We ran r2SCAN on CaRuSn [P4/nmm, tetragonal] and found that its lattice constant a is 4.555 Å, its lattice constant c is 6.860 Å, its density is 6.063 g/cm³, its mean distance to the nearest neighbour is 2.790 Å and its shortest distance between two atoms is 2.657 Å. When Ti2NbSn [Fm-3m, cubic] is calculated with r2SCAN, the lattice constant a is 6.575 Å. We ran PBEsol on a silicon dopant on a germanium site (Si_Ge) (4-fold site) in CeIrGe3 [I4mm, tetragonal] (substituted fraction x = 1/15) and found that its lattice constant a is 4.360 Å, its lattice constant c is 9.959 Å, its mean distance from the doped site to its 4 nearest neighbours is 2.499 Å and its change in volume per atom is -0.633 %. When Sc2TiGa9 [P4/mmm, tetragonal] is calculated with r2SCAN, the lattice constant a is 4.039 Å and the lattice constant c is 12.06 Å. We ran r2SCAN+rVV10 on Ge2BiInTe5 [P3m1] and found that its lattice constant a is 4.231 Å and its lattice constant c is 17.53 Å. We ran r2SCAN on a selenium dopant on a phosphorus site (Se_P) in ordered CdSiP0.5As1.5 [C2, monoclinic] (substituted fraction x = 1/4) and found that its lattice constant a is 12.49 Å, its lattice constant b is 5.859 Å, its lattice constant c is 5.897 Å, its mean distance from the doped site to its 4 nearest neighbours is 2.602 Å and its change in volume per atom is 1.607 %. We ran r2SCAN on a lithium dopant on an aluminum site (Li_Al) in Cr3Si-type triniobium aluminide (with 12.5% lithium) and found that its lattice constant a is 5.182 Å, its mean distance from the doped site to its 12 nearest neighbours is 2.922 Å and its change in volume per atom is -0.153 %. When ordered Si0.5Sn0.5 [R3m, rhombohedral] is calculated with r2SCAN, the lattice constant a is 4.254 Å and the lattice constant c is 52.03 Å.